cristobalite-like germanium diselenide (I4̄2d), Li(Ge) by hybrid DFT (HSE06) (remark: this charge state isn't settled) => distance from the Li atom to its nearest neighbour, Se (charge +3) 2.58 Å, displacement of the Li atom from the lattice site (charge +3) 2.53 Å, distance from the Li atom to its nearest neighbour, Se (charge +1) 2.55 Å, displacement of the Li atom from the lattice site (charge +1) 2.14 Å, distance from the Li atom to its nearest neighbour, Se (charge 0) 2.49 Å, displacement of the Li atom from the lattice site (charge 0) 2.10 Å